SevenNet-0 (machine-learned potential) predicts that ScInN2 in C2/m (+2.25% shear strain between [001] and [010]) has an E$_{strain}$ of 1.698 meV per atom and a shearing stress (τ) of 1.973 GPa.

PET-MAD-S 1.6 (machine-learned potential) predicts that TlInSSe in P4/mmm, #123 ((100) in-plane biaxial strain of +3.6%, no out-of-plane cell relaxation) has an E$_{strain}$ of 22.13 meV per atom and a mean in-plane stress σ$_{∥}$ (positive = tensile) of 3.674 GPa.

PET-OMat-S (machine-learned potential) predicts that ZrNb$_{2}$MoN$_{4}$ in Cm, #8 ((100) plane strained biaxially by +3%) has an E$_{strain}$ of 25.59 meV per atom and a mean in-plane stress σ$_{∥}$ (positive = tensile) of 11.16 GPa.

PET-MAD-S 1.6+D3(BJ) (machine-learned potential) predicts that silver nitrite in Imm2, #44 (+2.4% strain along [100], no Poisson relaxation) has an E$_{strain}$ of 0.699 meV per atom and a uniaxial stress (tension positive) of 0.717 GPa.

PET-OMat-S+D3(BJ) (machine-learned potential) predicts that AgCu$_{7}$O$_{4}$ in R-3m, #166 (uniaxial [1-100] strain of -4.5%) has an E$_{strain}$ of 0.424 meV per atom and a uniaxial stress (tension positive) of -0.506 GPa.

MACE-MPA-0 (machine-learned potential) gives LiCl in P63mc (-0.8% biaxial strain in the (0001) plane) an E$_{strain}$ of 0.361 meV per atom and a mean in-plane stress σ$_{∥}$ (positive = tensile) of -0.339 GPa.

r²SCAN predicts that strontium cerate in P3m1, #156 ((0001) plane strained biaxially by -1.5%) has an E$_{strain}$ of 5.425 meV per atom and a mean in-plane stress σ$_{∥}$ (positive = tensile) of -3.862 GPa.

PET-OMAD-S+D3(BJ) (machine-learned potential) gives TiPb2S6 in P-3m1 (+1.5% biaxial strain in the (0001) plane) an E$_{strain}$ of 3.676 meV per atom and a mean in-plane stress σ$_{∥}$ (positive = tensile) of 1.823 GPa.

SevenNet-0 (machine-learned potential) predicts that BaHfNi$_{4}$Al$_{6}$ in P6/mmm, #191 ((0001) plane strained biaxially by -1.2%) has an E$_{strain}$ of 3.034 meV per atom and a mean in-plane stress σ$_{∥}$ (positive = tensile) of -2.557 GPa.

WC gives a sheet of Sn2CO2 (+3% biaxial strain in its plane) an E$_{strain}$ of 14.93 meV per atom and an average in-plane stress σ$_{2D}$ (+ tensile, − compressive) of 3.072 N/m.

GGA-PBEsol predicts that Pb$_{7}$S$_{5}$Te$_{2}$ in C2/m, #12 (+1.5% strain along [010], no Poisson relaxation) has an E$_{strain}$ of 1.760 meV per atom and a uniaxial stress (tension positive) of 1.332 GPa.

non-SCC DFTB (tight binding) gives β-silicon carbide ((001) plane strained biaxially by +2%) an E$_{strain}$ of 10.83 meV per atom and a mean in-plane stress σ$_{∥}$ (positive = tensile) of 7.831 GPa.

SevenNet-l3i5 (machine-learned potential) predicts that Ge7C in P-43m (+3% biaxial strain in the (001) plane, other dimensions held) has an E$_{strain}$ of 15.22 meV per atom and a mean in-plane stress σ$_{∥}$ (positive = tensile) of 3.690 GPa.

PET-OMat-S (machine-learned potential) gives Ag$_{2}$Sn$_{3}$ in P-3m1, #164 (uniaxial [11-20] strain of -1%) (remark: doubtful: it relaxed to a cell whose proportions differ from the given one's by over 8%) an E$_{strain}$ of 0.019 meV per atom and a uniaxial stress (tension positive) of -0.044 GPa.

GGA-PBE predicts that GeSc$_{2}$Se$_{2}$Te$_{2}$ in Pmm2, #25 ((010) in-plane biaxial strain of +1.5%, no out-of-plane cell relaxation) has an E$_{strain}$ of 3.739 meV per atom and a mean in-plane stress σ$_{∥}$ (positive = tensile) of 1.632 GPa.

PET-OMat-S (machine-learned potential) gives Fe$_{4}$Co$_{3}$Ni in Im-3m, #229 (+2% strain along [111], no Poisson relaxation) an E$_{strain}$ of 4.489 meV per atom and a uniaxial stress (tension positive) of 6.079 GPa.